| crystal | functional | remark | result |
|---|---|---|---|
| Ti0.9Si0.1O2/single-layer WSe2 | r2SCAN with hybrid band edges | a learned potential made the glass; this method failed its lab check | conduction band offset (Ti0.9Si0.1O2 relative to WSe2) -0.214 eV |
| LaIr5 in contact with 4H-SiC(000-1) | r2SCAN with HSE06 band edges | this method failed its lab check | electron injection barrier 0.99 eV |